Computed values

Compound; Symmetry; Functional; Remark; E_form [eV atom⁻¹]
AuCu₂PS₄; No. 121; HSE06; -; -0.28
In₂Al₅As₆Bi; No. 160; r²SCAN+SOC; doubtful: it includes the strain energy of another functional's geometry; -0.43
InAl2Te3; C2/m; r²SCAN+D4; doubtful: it includes the strain energy of another functional's geometry; -0.44
ordered NaMg₀.₅Zn₀.₅As; No. 115; PET-OMat-S (machine-learned potential); -; -0.41
NbFe₂In; No. 225; revTPSS; -; -0.02
thiogallate-type cadmium thioaluminate; -; WC; doubtful: it includes the strain energy of another functional's geometry; -0.98
Sr₂ScSbO₆; No. 12; r2SCAN; -; -2.97
Zr₃MoC₂N₂; No. 187; LDA; -; -1.30